{"formula": "zincite (zinc monoxide)", "case": "sodium–sodium defect pair (NaZn–NaZn), charge -1, spin 1/2, about Cs symmetry, nucleus: Zn with 4 O at 1.96 to 1.98 Å, 4.81 Å from the atom with the most spin, mean of 2 alike", "xc": "HSE06", "remark": "the isotropic part lacks core polarization", "principal ⁶⁷Zn hyperfine value (smallest in size) [MHz]": -0.60, "principal ⁶⁷Zn hyperfine value (middle in size) [MHz]": -0.98, "principal ⁶⁷Zn hyperfine value (largest in size) [MHz]": -1.06}